Computed values

With transition-state theory on ωB97M-V//r2SCAN+rVV10, we obtain for the reaction Si-H* + SiHCl3 → Si-SiHCl2* + HCl (ligand exchange on a hydrogen-ended surface) on H-terminated Si(100)-(2×1) with one H per dimer atom (lateral cell area of 1.18 nm²) (remark: not checked against measurements) a log10 of the rate constant of crossing the barrier in s⁻¹ (from the adsorbed state, 300 °C) of -5.4 and a log10 of the rate constant of crossing the barrier in s⁻¹ (from the adsorbed state, 400 °C) of -2.7.

With TASK, we obtain for an N vacancy near the interface of Si3N4 on the polar faces of Al0.25Ga0.75N (3.7 Å deep in a-Si3N4 on N-face Al0.25Ga0.75N (000-1), interface 2, 3 Si neighbours) (remark: one site in one model; includes a wider rearrangement of the stack; the defect moves or rebonds away from this site; not converged with the cell's size; the same calculation in HSE06 missed its lab check) an effective correlation energy U (charge +2) of -2.09 eV.

Calculations on N_Si at a Si dangling-bond site backed by three C atoms near the SiO2/4H-SiC{0001} interface (0.8 Å from the SiO2/4H-SiC(0001) Si-face interface (interface 1), on the 4H-SiC side) with HISS (remark: one site in one model; not checked against measurements) yield a passivation reaction energy (negative if exothermic) exchanging atoms with N2 molecules and Si (Fermi level at mid-gap of 4H-SiC) of 3.42 eV.

With HSE06 on r2SCAN geometries, we obtain for an In atom (bonded to 6 O; 2.23 Å from the defect) at an O vacancy (charge +2; the missing O was bonded to 3 In and 1 Zn; nearest metals In at 2.2 Å, Zn at 2.3 Å, In at 2.4 Å, In at 2.6 Å and Ga at 3.1 Å) in InGaZnO4 in the amorphous phase (remark: such values missed their lab check, which had only other elements; a learned potential made the glass) a quadrupole coupling C_Q of ¹¹⁵In of 321 MHz.